Computed values

Q: What does r2SCAN meta-GGA give for N substituting for O in a TiN(001)/monoclinic HfO₂(010)/TiN(001) stack carrying 7.5 extra O atoms per nm² (monoclinic HfO₂ region, 10.0 Å away from the last atomic plane of the electrode at interface 1, bonded to 3×Hf, 9.4×10¹³ cm⁻²) (remark: one site in one model; not checked against measurements)?
A: The E_f at the electrode's E_F (N₂ and O₂ molecule references) is 4.39 eV.